DFT results

According to r²SCAN, the (10-10) surface of Sc3ZnAl3Si2 (P-62m) (17.4 Å film) has a density of states within about 0.2 eV of the Fermi level of 0.427 states/eV per atom.